DFT results

r2SCAN with HSE06 band edges gives H in an interstitial position (Hᵢ) in V₂O₃(SeO₄)₂ in C2/c a number of unpaired electrons in the +1 charge state of 0.00 and a number of unpaired electrons in the 0 charge state of 1.

r2SCAN with HSE06 band edges gives N incorporated on the O sublattice (N_{O}) in AgGeSbO₅ in C2/c (at (0.11, 0.2, 0.62), Wyckoff 8f) (remark: further charges may be stable) a number of unpaired electrons in the 0 charge state of 1 and a number of unpaired electrons in the -1 charge state of 0.00.